At the PBEsol level, the (100) SnNiAg2 surface (No. 129) (4.2 Å thin film) shows a mean distance to the closest neighbouring atom of 2.613 Å, a z_max − z_min of the slab's atomic positions of 2.411 Å and a smallest interatomic separation of 2.515 Å.
At the r2SCAN level, InAl5N6 (P3m1) shows a unit-cell edge length a of 3.169 Å and a unit-cell edge length c of 15.45 Å.
According to PBEsol, a neutral vacant C site in Hf2CN (No. 166) (supercell size: 28 atoms, reference: pure elements) has a ΔE_f of 1.99 eV.
At the LDA level, ordered NiGe0.5Si0.5 (No. 26) shows a unit-cell edge length a of 3.362 Å, a unit cell dimension b of 5.599 Å, a unit-cell edge length c of 5.184 Å, a theoretical density of 7.424 g/cc, a mean distance to the closest neighbouring atom of 2.273 Å and a smallest interatomic separation of 2.250 Å.
At the PBEsol+D3(BJ) level, rock-salt lutetium monoselenide (No. 225) shows a DOS near E_F (about ±0.4 eV) of 0.458 states/eV per atom.
At the PET-OMat-S (machine-learned potential) level, ordered Si0.375Ge0.625 (No. 215) shows a polycrystalline shear modulus in the Voigt-Reuss-Hill approximation of 50.64 GPa, a VRH Young's modulus of 122.0 GPa, an enthalpy of mixing ΔH_mix with respect to pure Fd-3m germanium and Fd-3m silicon of 22.01 meV/atom, a ν_H of 0.204, a H_V (empirical estimate) of 7.647 GPa and a polycrystalline longitudinal elastic wave velocity v_l of 5.732 km/s.
At the PBE level, a substitutional Zn impurity at the B site in In2BAs3 (No. 156) (1 in every 4, with +3% equibiaxial strain parallel to (0001) in the ordered crystal's frame) (remark: doubtful: the cells may differ in a second way, such as a distortion that only some of them made, so their differences needn't come from the stated change) shows a substitutional energy of -2.59 eV.
At the PBEsol level, InFe3C (No. 221) shows a volume per atom of 11.1 Å^3/atom.